First-principles data

Q: What does PBEsol ΔSCF on r2SCAN+rVV10 geometries give for a C atom (in C8H23OSb2Si2; bonded to 3 H and C) of the adsorbed product of the step O-Sb(OEt)2* + Sb(SiMe3)3 → O-Sb(OEt)(Sb(SiMe3)2)* + SiMe3(OEt) (earlier: Sb(OEt)3 binds at O-H and loses OEt as EtOH) on (101) surface of α-cristobalite SiO2 with a single-silanol density of 4.9 nm⁻² (areal coverage of 0.61 per square nanometer) (remark: not checked against measurements; the product may have lower forms; less sure, as electrons probably drifted into a level that the hole pulls down)?
A: The core-level C 1s binding-energy shift (relative to C bonded to 3 H and C in gaseous Sb(OEt)3) is -0.18 eV.